RPBE at r²SCAN's lattice predicts that the nitrogen-carbon pair (N_O–C_O) in corundum (Al2O3) (charge -1, C1 symmetry, local vibrational mode: the only one) (remark: its lab check passed, but had no case like this) has a harmonic frequency ω of 990 cm-1.
r²SCAN+rVV10 predicts that pseudomorphic Rh on Pt(100) (3 monolayers) (remark: the program warned about an electronic state) has a work function (WF) of 5.12 eV, a d_min between first-ML atoms and substrate Pt of 2.74 angstrom, a Bader charge per atom in the first layer of 0.10 e, a magnitude of the Hirshfeld spin population N↑ − N↓ per atom in the top layer of 0.14 Bohr magnetons and a surface d-band center vs. EF, top layer of -1.64 eV.
rev-vdW-DF2//r²SCAN+rVV10 predicts that CO on β-Ga2O3(010) with a fluorinated surface of 2.9 terminal and 8.7 bridging F per nm² (molecularly adsorbed at 0.73 per nm²) (remark: not checked against measurements; the surface is metastable, as it has a lower form) has an electronic adsorption energy ΔE_ads, exothermic negative of -0.70 eV.
rev-vdW-DF2//r²SCAN+rVV10 predicts that the etch step *HfCl2 + *O + HF(g) + HF(g) → *HfCl2-F + *O-H + HF(g) (HF splitting its H-F bond over HfCl2 and O, with a second HF as the proton's relay) on chlorinated monoclinic HfO2(-111), with 2.3 terminal Cl and 6.9 bridging Cl per nm² (at a site where one Hf atom starts bonded to O at 1.98, O at 2.03, O at 2.06, O at 2.17, O at 2.31, Cl at 2.42, Cl at 2.73 Å, 1.31 nm² cell) (remark: not checked against measurements; a better way to the gas may need less; includes the strain of a crowded layer) has a reaction energy of the product desorption step of 0.62 eV.
r²SCAN+rVV10 predicts that one CH4 molecule in amorphous carbon-doped silicon oxide (SiCOH) with a methyl/Si molar ratio of unity (represented by Si22C22O33H66) (bottleneck of one cell, centre to nearest atom in the undisturbed glass: 1.76 Å, closest contact: H–H 2.08 Å, transition state) (remark: the glass is a bond-switching model; the gas only turns or shifts at the saddle; a lower path may be missing; the top is approximate, as no saddle converged) has an ω_harm of the guest (13th highest mode, fixed host) of 190 cm-1 and an ω_harm of the guest (14th highest mode, fixed host) of 170 cm-1.
HSE06 on r²SCAN geometries predicts that an O atom (bonded to 4 Zn at 1.96 to 2.00 Å) in amorphous InGaZnO4 (defect-free, quenched sample 8) (remark: such values missed their lab check; a learned potential made the glass) has a NQCC C_Q for ¹⁷O of 1.69 MHz.
DFT-r2SCAN predicts that the Σ3 (77-2)/(1 1 10)[1-10] asymmetric tilt grain boundary in bcc Mo has a maximum interstitial hole radius (hole center to nearest nucleus) of 2.12 angstrom.
r²SCAN + T-matrix and Boltzmann transport gives a zinc interstitial (Zn_i) in cubic diamond (C) (q = +2, n_def = 1 × 10²⁰ cm⁻³, no scattering by free carriers) (remark: this method missed its lab check on dopants that give free carriers) an average phonon-defect scattering rate at 4 THz due to force-constant changes only of 28 ns⁻¹, an average phonon-defect scattering rate at 6 THz due to force-constant changes only of 450 ns⁻¹, an average phonon-defect scattering rate at 8 THz due to force-constant changes only of 990 ns⁻¹, an average phonon-defect scattering rate at 12 THz due to force-constant changes only of 240 ns⁻¹, an average phonon-defect scattering rate at 16 THz due to force-constant changes only of 250 ns⁻¹ and an average phonon-defect scattering rate at 24 THz due to force-constant changes only of 240 ns⁻¹.
transition-state theory with Eckart tunneling on r²SCAN-D4//ωB97X-D3(BJ) gives the gas-phase ligand-exchange reaction SnCl4 + Si2H6 → SnHCl3 + SiH3SiH2Cl (remark: not checked against measurements) a log₁₀ of the rate coefficient in cm³ molecule⁻¹ s⁻¹ at 100 °C in the high-pressure limit of -30.0, a log₁₀ of the rate coefficient in cm³ molecule⁻¹ s⁻¹ at 200 °C in the high-pressure limit of -26.6, a log₁₀ of the rate coefficient in cm³ molecule⁻¹ s⁻¹ at 300 °C in the high-pressure limit of -24.3 and a log₁₀ of the rate coefficient in cm³ molecule⁻¹ s⁻¹ at 400 °C in the high-pressure limit of -22.7.
transition-state theory on r²SCAN+rVV10 gives tricarbonyl(trimethylenemethane)ruthenium adsorbed on amorphous SiO2 with 4.1 Si-CH3 groups/nm² (supercell area of 1.45 nm²) (remark: not checked against measurements; one patch of a glass that a learned potential made; the slab may have a lower form) an Arrhenius activation energy of molecular desorption at 250 °C of 0.43 eV, a log₁₀ of the Arrhenius prefactor for desorption of the intact molecule, in s⁻¹, at 250 °C of 16.8, a decadic logarithm of the molecular desorption rate constant in s⁻¹ at 150 °C of 11.7 and a decadic logarithm of the molecular desorption rate constant in s⁻¹ at 250 °C of 12.7.
CCSD(T)//ωB97X-D3(BJ) gives the gas-phase dissociation GaH2(OSiMe3) → GaH2 + OSiMe3 (remark: not checked against measurements) a bond strength (BDE, 0 K) of 4.92 eV.
DFT-HSE06 predicts that the vacancy-magnesium pair (Va_In–Mg_In) in bixbyite In2O3 (charge -1, spin 1/2, on the In site with 6 O at a mean 2.18 Å and the In site with 6 O at a mean 2.19 Å, about C1 symmetry, nucleus: O with 1 O at 1.31 Å and 1 In at 2.47 Å, with the most spin) has a ¹⁷O isotropic hyperfine coupling constant of -49.6 MHz, an anisotropic ¹⁷O hyperfine coupling constant b (A∥ = a + 2b) of -90.3 MHz, a spin-up minus spin-down electron count in the atom's Voronoi cell of 0.518 electrons, a spin-up minus spin-down s occupation in the atom's PAW sphere of 0.009 electrons and a p-orbital spin population in the atom's PAW sphere of 0.431 electrons.
r²SCAN ΔSCF on r²SCAN+rVV10 geometries gives a C atom (in C8H25MoN4; bonded to 3 H and N; one of 8 alike) of reacted Mo(NMe2)4 (turned into C8H25MoN4 (with H from the slab, on Ru)) on Ru(0001), with a full layer of H in fcc hollows (coverage 0.99 per nm²) (remark: not checked against measurements; other products may be lower) a core-level C 1s binding-energy shift (relative to C bonded to 3 H and N in gaseous Mo(NMe2)4, after adding the adsorbate-free surface's work function) of 0.02 eV, an initial-state part of the C 1s shift (relative to C bonded to 3 H and N in gaseous Mo(NMe2)4, after adding the adsorbate-free surface's work function) of 1.85 eV and a final-state (screening) part of the C 1s shift (relative to C bonded to 3 H and N in gaseous Mo(NMe2)4, after adding the adsorbate-free surface's work function) of -1.83 eV.
optB88-vdW//rev-vdW-DF2 predicts that the reaction Cu(acac)2* → Cu(CH3C(O)CHC(CH2)O)(acac)* + H* on Al-terminated θ-CuAl2(001) precovered with 3.8 CH3 per nm² (1.83 nm² cell, acac: acetylacetonate) (remark: the same calculation in rev-vdW-DF2 missed its lab check on clean surfaces' barriers; the surface itself rearranges; it may split as it lands; the search may have missed a lower arrangement of the layer) has an activation energy (Ea) relative to the adsorbed reactant state of 0.95 eV.
ωB97M-V//ωB97X-D3(BJ) predicts that the gas-phase dissociation IrMe(CO)⁺ → IrMe + CO⁺ (remark: not checked against measurements; includes a large, rough spin-orbit shift) has a ΔE_diss(0 K) of 8.31 eV.
r²SCAN+rVV10 gives perovskite CaTiO3 with 2 N for O and 1 O vacancy in 8 formula units (lowest arrangement found, stress-free, space group P1, pseudocubic axes a ≤ b ≤ c) (remark: not checked against measurements) a cell length a of 3.816 angstrom, a unit cell parameter b of 3.819 angstrom, a c of 3.830 angstrom, a volume per f.u. of 55.82 Å^3, an average cation–anion–cation bond angle between linked octahedra of 154.6 deg and a maximum lattice angle deviation from 90° of 0.6 deg.
LAK on r²SCAN geometries predicts that an O atom (neighbours Zn at 1.90 Å (which has 4 O), Zn at 1.91 Å (5 O), In at 2.01 Å (4 O); 1.8 Å from the defect) at an O vacancy holding one H (charge -1; as H on metal; the missing O was bonded to 2 In and 2 Zn; nearest metals Ga at 1.6 Å, In at 1.6 Å, Zn at 2.1 Å, Ga at 3.2 Å and Zn at 3.4 Å) in a-In–Ga–Zn–O with cation ratio In:Ga:Zn = 3:1:1 (remark: such values missed their lab check; a learned potential made the glass; it may ionize in a larger cell; metals trap two of the electrons, and in HSE06 such forms are almost never as stable as charge +1) has a NQCC C_Q for ¹⁷O of 5.04 MHz and an EFG tensor asymmetry of 0.17.
PBEsol ΔSCF on r²SCAN+rVV10 geometries gives a surface O atom (bonded to 3 Ti; 0.1 Å below the adsorbate-free surface's top heavy atom) beside reacted 1,3-dimethylimidazol-2-ylidene (turned into C5H9N2 (with H from the slab, with no bond to the surface)) on TiN(111), with a full layer of O in the places of the next N, and H on one O in three (coverage 1.08 per nm²) (remark: its lab check passed, but had no case like this; an idealized termination; other products may be lower; the hole is probably overscreened in this small cell) an O 1s binding energy (referenced to the Fermi level, calibrated to one measured line) of 530.20 eV.
LAK on r²SCAN geometries gives an O atom (bonded to 1 In, 1 Ga and 1 Zn; 3.28 Å from the defect) at an O vacancy holding one H (charge +1; as H on metal; the missing O was bonded to 2 In and 2 Zn; nearest metals Zn at 2.0 Å, In at 2.2 Å, Zn at 2.2 Å, In at 2.3 Å and Ga at 3.7 Å) in a-In–Ga–Zn–O with cation ratio In:Ga:Zn = 5:1:6 (remark: such values missed their lab check; a learned potential made the glass) a NQCC C_Q for ¹⁷O of 5.86 MHz.
detailed balance with unit sticking on r²SCAN+rVV10//rev-vdW-DF2 gives Ir(MeCp)(cod) adsorbed on Ir(211) (cod: 1,5-cyclooctadiene) (remark: the same calculation in rev-vdW-DF2 missed its lab check on binding energies) a log₁₀ of the desorption rate coefficient in s⁻¹ at 200 °C of -34.6, a log₁₀ of the desorption rate coefficient in s⁻¹ at 300 °C of -25.1 and a log₁₀ of the desorption rate coefficient in s⁻¹ at 400 °C of -18.4.
LAK ΔSCF on r²SCAN geometries predicts that an In atom (neighbours O at 2.09, 2.17, 2.18, 2.21, 2.34 and 2.54 Å; nearest metal Zn at 3.07 Å; 3.59 Å from the defect) at an O vacancy (charge +2; the missing O was bonded to 2 In and 2 Zn; nearest metals In at 2.4 Å, Zn at 2.7 Å, In at 2.8 Å, Zn at 3.2 Å and In at 3.6 Å) in a-In–Ga–Zn–O with cation ratio In:Ga:Zn = 2:1:2 (remark: not checked against measurements; a learned potential made the glass; includes a lasting rearrangement of the glass; without the cell's charged background, about 0.2 eV higher per unit of positive charge) has an In 3d binding energy relative to the average for indium in the defect-free film of 0.38 eV.
r²SCAN + Boltzmann transport with a constant relaxation time predicts that Ni2CaGe2 (space group I4/mmm) (after r2SCAN structural relaxation) (remark: this method missed its lab check on Hall coefficients for a constant mean free path) has a weak-field ordinary Hall coefficient at 295 K with the magnetic field along the a axis of 1.40 ×10⁻¹⁰ m³/C, a low-field ordinary Hall coeff. (295 K, B ∥ c, n-type negative) of 0.505 ×10⁻¹⁰ m³/C and an ordinary Hall coefficient R0 in the weak-field limit at 295 K, averaged over directions (negative for electron-like carriers) of 1.10 ×10⁻¹⁰ m³/C.
DFT-PBEsol gives P42/nmc tetragonal Hf0.25Zr0.75O2 containing 6.25% germanium on the metal sites (zero stress, one Zr23Hf7Ge2O64 special quasirandom structure (SQS)) (remark: the same calculation in r2SCAN+rVV10 missed its lab check; the cell is held, and may deform if free) an εr^S (static, mean) of 45.4, an ε_min^S (static, smallest principal value) of 20.4, an intermediate principal static dielectric constant (strain-clamped) of 55.4 and a largest principal static εr at constant strain of 60.4.
transition-state theory on optB88-vdW//r²SCAN+rVV10 predicts that tricarbonyl(2,3-dimethylbutadiene)ruthenium adsorbed on a full inhibitor layer of acetylacetone (enol) (bound by Hacac → C5H7O2* + ½ H2; 2.7 per nm²), less one molecule per cell, on bare Cu(111) surface (1.48 nm² supercell, gas pressure 10 Pa) (remark: not checked against measurements; the inhibitors move aside, over an unknown barrier; with estimated vibrations) has a log10(θ) at adsorption-desorption equilibrium for the intact molecule, 250 °C, reactions ignored of -4.3.
scalar-relativistic MP2 predicts that an isolated system of one neutral zirconium atom and one neutral cesium atom (lowest state found, referenced to the free atoms) (remark: not checked against measurements; less sure, as one determinant describes the pair poorly) has a V(r = 2.2 Å) of 2.993 eV, a V(r = 2.4 Å) of 1.358 eV and a V(r = 2.6 Å) of 0.562 eV.
ωB97M-V/SMD//B3LYP-D4 predicts that Si–N bond rupture upon HF attack on the silicon nitride model compound Si(NH2)2(OH)-NH2 in aqueous media (1 M etchant, 3 more waters treated explicitly, associative channel) (remark: this method missed its lab check; ωB97M-V's Si-N barriers are far below those from measured etch rates) has an effective activation Gibbs energy at 25 °C (maximum rise above the lowest preceding minimum, reactants included) of 19.8 kJ mol⁻¹ and a common logarithm of the transition-state theory (TST) rate per bond per second in 1 molar etchant at 25 °C of 9.3.
HSE06 on r²SCAN geometries gives shear displacement of 1/2[1-10] across the (110) slip plane in CdTe (space group F-43m) (remark: not checked against measurements) a γ_usf with in-plane atomic positions held fixed and relaxation along the plane normal of 589 mJ/m².
DFT-HSE06 predicts that a substitutional vanadium impurity at the germanium site in cristobalite-like GeSe2 (space group I-42d) (remark: this method missed its lab check on levels) has a zero-phonon line energy E_ZPL for capture of an electron by the defect with charge 0 of 1.40 eV, an E_rel (e⁻ capture at q = 0) of 0.35 eV, an average phonon energy for electron capture in charge state 0 of 27 meV, a S (Huang–Rhys, lower bound) for e⁻ capture at q = 0 of 13.1, a configuration-coordinate crossing-point barrier for electron capture by the 0 charge state of 0.80 eV and a luminescence band maximum for radiative capture of an electron by the defect with charge 0 of 1.06 eV.
transition-state theory on r²SCAN+rVV10 (no better than guessing on published processes) gives the initial uptake of SiH4 with no inhibitor on Si0.5Ge0.5(100)-(2×1), with one Cl on each dimer atom versus amorphous SiO2 with 4.1 OH per nm² (at 10 Pa precursor) (remark: this method missed its lab check on sticking probabilities; first steps on ideal surfaces, not a film's selectivity; one patch of a glass that a learned potential made; the limits are for a further step that takes 1 s or no time; the slab has a lower form; this approach missed its lab check on selectivity) a lower limit of the log10 uptake rate ratio (Cl-terminated SiGe to SiO2) at 400 °C of -8.0, a lower limit of the log10 uptake rate ratio (Cl-terminated SiGe to SiO2) at 500 °C of -8.7, a lower limit of the log10 uptake rate ratio (Cl-terminated SiGe to SiO2) at 600 °C of -9.2, an upper limit of log10 uptake-rate selectivity for Cl-terminated SiGe over SiO2 at 400 °C of -0.3, an upper limit of log10 uptake-rate selectivity for Cl-terminated SiGe over SiO2 at 500 °C of -0.1 and an upper limit of log10 uptake-rate selectivity for Cl-terminated SiGe over SiO2 at 600 °C of 0.0.
r²SCAN ΔSCF on r²SCAN+rVV10 geometries gives a Si atom (in C3H9Si; bonded to 3 C, and to N of the surface) of the adsorbed product of the step SiMe3(NMe2) → SiMe3* + NMe2* on bare GaN(10-10) (coverage 1.01 per nm²) (remark: its lab check passed, but had no case like this; the product may have lower forms) a Si 2p3/2 binding energy (referenced to the vacuum level of the adsorbate-free surface, calibrated to one measured line) of 105.48 eV.
RPBE//rev-vdW-DF2 gives the reaction Ti(CH3CH(CH3)O)2* → Ti(CH3CH(CH3)O)(CH3C(CH3)O)* + H* on Al-terminated Al3Ti(110) (remark: this method puts whole depositions too far uphill; the program warned about an electronic state) an energy of reaction with all species adsorbed separately of 0.90 eV.
r²SCAN on HSE06 geometries gives the oxygen-chlorine pair (O_i–Cl_C) in 4H-SiC (4H polytype, charge 0, spin 1/2, on the quasi-cubic site of C, about Cs symmetry, nucleus: Cl with 2 Si at 2.10 to 2.21 Å and 1 O at 2.29 Å, part of the defect, 2.21 Å from the atom with the most spin) (remark: the isotropic part lacks core polarization; in a test radical the isotropic part was over 25% off the all-electron value) an a_iso(³⁵Cl) of 76.1 MHz and a ³⁵Cl dipolar hyperfine constant T (A∥ = a_iso + 2T) of 0.45 MHz.